First-principles data

crystal	space group	system	method	result
cubic Ti2C	-	P_C, 25% P-doped	DFT-LDA	average DOS within approximately ±0.4 eV of the Fermi level 0.791 states/eV per atom
PtPd2Cu	Cmcm, orthorhombic	-	PET-OMAD-S (machine-learned potential)	cell volume per atom 14.0 Å^3/atom